When Mn at the Σ27 (115)[1-10] symmetric tilt grain boundary in fcc Cu (one solute atom per 1.00 nm²) is calculated with r2SCAN meta-GGA (remark: not checked against measurements), the E(solute at its most stable site on either fracture surface) − E(solute on a substitutional site in bulk Cu) is -0.26 eV.